Simulation summary

Crystal, Space group, System, Method, Remark, Result
polar orthorhombic (Pca21) Hf0.5Zr0.5O2 with Mg on 3.12% of the cation sites and compensating vacancies on 1.56% of the O sites, -, "(111) film at -1% biaxial strain, one quasi-random Zr16Hf15MgO63 cell, uniform polarization reversal with oxygen crossing the cation planes, through Pbcm", HSE06 on r2SCAN+rVV10 geometries, not checked against measurements, switching barrier 166.1 meV per formula unit
ordered In0.125Al0.875N, Cm, "point defect Cr_{i}, ordered alloy, chemical potentials referenced to the elemental phases", r2SCAN with HSE06 band edges, a lower state may be missing; an unsure finite-size correction; not checked against measurements, formation energy with Fermi level in mid gap 4.59 eV; most stable charge with Fermi level in mid gap 2 e
MoSi2, I4/mmm, "C11b structure, in shear on (001) along [100], other stresses relaxed", r²SCAN, -, true shear stress (at 1.4% shear strain) 2.98 GPa; true shear stress (at 3.5% shear strain) 7.44 GPa; true shear stress (at 7% shear strain) 14.7 GPa; true shear stress (at 10.5% shear strain) 21.3 GPa; true shear stress (at 14% shear strain) 27.2 GPa; true shear stress (at 17.5% shear strain) 32.3 GPa
bare TiN(100) versus amorphous SiO2 with 4.1 OH per nm², -, "initial uptake of tricarbonyl(1,3-cyclohexadiene)ruthenium after the inhibitor butanethiol (100 Pa; a layer with a one-molecule gap in each cell wherever it stays), precursor at 10 Pa", transition-state theory on optB88-vdW//r2SCAN+rVV10 (no better than guessing on published processes), "r2SCAN+rVV10 missed its lab check on sticking probabilities; first steps on ideal surfaces, not a film's selectivity; one patch of a glass that a learned potential made; the limits are for a further step that takes 1 s or no time; the slab has a lower form; this approach missed its lab check on selectivity; uptake on SiO2 may be too low; uptake on TiN(100) is rough", lower limit of log10 of the uptake rate on TiN(100) over that on SiO2 (150 °C) -28.2; lower limit of log10 of the uptake rate on TiN(100) over that on SiO2 (250 °C) -23.0; lower limit of log10 of the uptake rate on TiN(100) over that on SiO2 (350 °C) -19.5; upper limit of log10 of the uptake rate on TiN(100) over that on SiO2 (150 °C) -19.7; upper limit of log10 of the uptake rate on TiN(100) over that on SiO2 (250 °C) -14.6; upper limit of log10 of the uptake rate on TiN(100) over that on SiO2 (350 °C) -12.6
O at the Σ9 symmetric tilt GB in fcc Cu with boundary plane (114) and tilt axis [1-10], -, 0.92 at/nm² of solute, r²SCAN, this method missed its lab check; a lower structure may exist, segregation energy from its most stable site in bulk Cu (negative if bound) (most stable site) -0.69 eV
one W atom on a free-standing trigonal-prismatic (1H) TaS2 monolayer missing one S atom from its upper face, -, "adsorbed state reached from the upper face, periodic substrate layer of 47 atoms", rev-vdW-DF2, -, work function (on the atom's side) 5.70 eV
OH-terminated amorphous HfO2 (6.7 OH nm⁻²), -, "surface Hf atom (bonded to 6 O, and to O of the adsorbate; 3.2 Å below the adsorbate-free surface's top heavy atom) beside reacted MeSO3H (split into CH3O3S (on Hf) and H (on O)), surface concentration Γ = 0.84 nm⁻²", r2SCAN ΔSCF on r2SCAN+rVV10 geometries, "its lab check passed, but had no case like this; one small patch, and a learned potential made the glass; its calibration, in a metal, may not carry over; other products may be lower; less sure for a transition metal in a compound", "core-level Hf 4f7/2 binding energy (from the vacuum level of the adsorbate-free surface, calibrated to one measured line) 20.87 eV"
N on O's site in amorphous In-Zn oxide (In:Zn = 1:1), -, "at an O site originally bonded to Zn at 1.97 Å, In at 2.17 Å, In at 2.17 Å, In at 2.22 Å, Fermi level at the conduction band minimum, against ½N2 and ½O2", HISS, "a learned potential made the glass; not checked against measurements, and a related check on crystals missed; a single hole may be bound too weakly; one site in one model", formation energy (charge 0) 5.26 eV
the reaction HCN* → CH* + N* on Ir(111) precovered with 5.8 CH per nm², -, 1.03 nm² cell, rev-vdW-DF2, -, C-N distance in the transition state (breaking bond) 1.73 Å; magnitude of the transition state's imaginary frequency (rigid slab) 502 cm-1; net Bader charge on the adsorbate in the transition state -0.80 e; zero-point correction to the forward barrier -0.05 eV
zinc blende Ga0.75Sc0.25N doped with 4.17% Y on the cation sites, -, "fully relaxed Ga34Sc12Y2N48 supercell, one special quasi-random structure", r²SCAN, not checked against measurements, energy relative to the wurtzite phase 64.1 meV per formula unit
Ga3Pt2, P-3m1, r2SCAN-optimized geometry, LAK + Boltzmann transport with a constant mean free path, the same calculation in r2SCAN missed its lab check, apparent carrier density from the size of the mean Hall coefficient at 295 K 1.49 ×10²² cm⁻³; Hall mobility at 295 K per nm of mean free path 2.45 cm²/(V s)
W, Im-3m, "solute Cu on the (110) surface, unreconstructed, with the step along [1-11], on the vicinal (5 4 -1) surface with terraces 11.6 Å wide, one Cu per 8.2 Å of step, with Cu in place of a step-edge W atom", PBEsol, converged only to about 0.04 eV, change in the work function from the clean surface's -0.05 eV
isolated neutral Mn–Bi atom pair, -, "lowest electronic state found, unrestricted calculation", scalar-relativistic r2SCAN, -, expectation value of S² (0.35 Å apart) 2.01; expectation value of S² (0.4 Å apart) 0.00; expectation value of S² (0.45 Å apart) 0.00; expectation value of S² (0.5 Å apart) 0.00; expectation value of S² (0.6 Å apart) 0.00; expectation value of S² (0.7 Å apart) 2.01
monoclinic ZrO2, P21/c, "C_{O}–H_{i} complex, charge +1, at a 3-fold site of O, C1 symmetry, local vibrational mode: the 2nd highest of 3, a bend or wag of H across its bond to C", HSE06 at r2SCAN's lattice, -, harmonic wavenumber 1384 cm-1
the gas-phase reaction SnCl3Br → SnCl3 + Br, -, -, a collision-limit estimate on ωB97M-V//PBE0-D3(BJ), not checked against measurements, log10 of an upper bound on the high-pressure rate constant in s⁻¹ (200 °C) -14.7; log10 of an upper bound on the high-pressure rate constant in s⁻¹ (300 °C) -9.2; log10 of an upper bound on the high-pressure rate constant in s⁻¹ (400 °C) -5.3
InGaZnO4 (space group R3m) doped with 3.1×10²¹ cm⁻³ Ge on 25% of the Ga sites, -, "crystalline, separate Ga and Zn layers, periodic dopants (q = 0), undoped r2SCAN cell, w/o SOC", LAK on r2SCAN geometries, not checked against measurements, Fermi level above the conduction band edge (undoped host with as many electrons in rigid bands) 1.952 eV; density of states at the Fermi level (undoped host with as many electrons in rigid bands) 3.4e+21 per eV per cm³
AlRu, Pm-3m, "H atoms dispersed at random in the lattice interstices, defect-to-lattice-site ratio 6.1:100, frozen ions, orientationally averaged", r2SCAN + Kubo-Greenwood on PBEsol geometries, not checked against measurements, residual resistivity 4.4 μΩ cm; residual resistivity per defect concentration 0.72 μΩ cm per % of sites
reaction TaF5(AsH3)(g) + e⁻ → TaF5(g) + AsH3⁺(g) + 2e⁻, -, -, ωB97M-V//ωB97X-D3(BJ), not checked against measurements, thermochemical threshold energy at 0 K 10.16 eV
amorphous InGaZnO_x (In/Ga/Zn molar ratio 5/1/6), -, "O atom (bonded to 2 In and 1 Zn; to 2 In and 2 Zn without the defect; 3.71 Å from the defect) at interstitial H (charge +1; as a hydroxyl; nearest metals Zn at 2.5 Å, Zn at 2.6 Å, In at 2.6 Å, In at 2.6 Å and In at 2.8 Å)", r²SCAN, "not checked against measurements; a learned potential made the glass; without the cell's charged background, about 0.2 eV higher per unit of positive charge; with the core hole its sign may differ", initial-state O 1s binding-energy shift (relative to its element's mean in the defect-free film) -0.43 eV; initial-state O 1s binding-energy shift (relative to the same atom without the defect) -0.05 eV
"amorphous Si40C44H60 (SiC:H, [H] = 42 at.%)", -, "reaction Si-C + H2 → Si-H + H-C of one molecule with one Si-C bond, mean of representative bonds, n = 3", r2SCAN+rVV10, this method missed its lab check on reaction energies; the glass is a bond-switching model, "reaction energy (from the free gas and the empty glass, negative if favourable) 0.61 eV"
CoSi2, Fm-3m, "point defect Cu_{Si}, chemical-potential range limited by precipitation of the pure elements or by vacancies forming spontaneously, without other compounds as competing phases", PBEsol on r2SCAN geometries, not checked against measurements, "solution energy (Co-rich, Cu from bulk Cu) 0.90 eV; solution energy (Si-rich, Cu from bulk Cu) 1.77 eV"
the reaction Ni(iPr-dad)2* → Ni(CH3CH(CH3)NCHCHNC(CH3)CH3)(iPr-dad)* + H* on Ni/Si-terminated NiSi(111) precovered with 13.0 Si per nm², -, "1.54 nm² cell, iPr-dad: 1,4-diisopropyl-1,4-diazabutadiene", r2SCAN+rVV10//rev-vdW-DF2, this method puts whole depositions too far uphill; the surface itself rearranges; the search may have missed a lower arrangement of the layer, reaction energy (each species adsorbed separately) -2.04 eV
otherwise H-covered Si(001)-2×1, -, "gain peak (mostly the symmetric Si-H stretch of SiH3 bonded to Ge) in the infrared difference spectrum (after less before, reacting groups only, field normal to the surface, 20 cm-1 line width) of the step SiH3Cl(g) → SiH3* + Cl* (at neighbouring atoms of two dimers in one row (bare Ge and bare Ge)), 2.4 nm² cell", r2SCAN+rVV10, the product may have lower forms, harmonic wavenumber 2207 cm-1
gas-phase reaction ZnMe(OEt) → ZnHMe + MeCHO, -, -, ωB97M-V//PBE0-D3(BJ), not checked against measurements, activation enthalpy at 298 K (one step) 141.8 kJ/mol; Gibbs energy of activation at 298 K and 1 bar (one step) 144 kJ/mol; Gibbs energy of activation at 500 K and 1 bar (one step) 144 kJ/mol; Gibbs energy of activation at 700 K and 1 bar (one step) 144 kJ/mol